According to evGW0@r²SCAN, scheelite-type CaWO4 (+3% [001] uniaxial strain) has a calculated band gap of 6.70 eV.

According to SCAN+rVV10, C8H12Cl4N4O2V2 (P-1) (at 0.5 GPa) has a calculated band gap of 2.21 eV.

At the HSE12 level, Sc3GeN (Pm-3m) (at 12 GPa) shows a calculated band gap of 0.00 eV.

According to vdW-DF-cx, orthorhombic MgCdSn2O4 (Cmmm, No. 65) has a calculated band gap of 0.00 eV.

At the r²SCAN level, epsilon-TiO shows a calculated band gap of 0.00 eV.

At the LAK level, rhombohedral In3GaNAs3 (R3m, No. 160) (under 8 GPa) shows a calculated band gap of 0.00 eV.

According to BEEF-vdW, GaBPAs (R3m) (+1.2% biaxial strain in the (0001) plane) has a calculated band gap of 0.92 eV.

At the HSE12s level, orthorhombic CS2 (Pbcn, No. 60) shows a calculated band gap of 4.05 eV.